Calculated properties

Formula; Space group; Theory; Result
ZnBiO2I; No. 99; HSE06; theoretical direct band gap 3.33 eV
SrAlSi; P-6m2; PBEsol; "logarithmically averaged phonon energy ħω_log 12.9 meV; clean-limit London penetration depth 65 nm; coherence length ξ of the defect-free superconductor 100 nm; relative width of the superconducting gap distribution on the Fermi surface 55 %; λ × mean-squared phonon energy 221 meV²"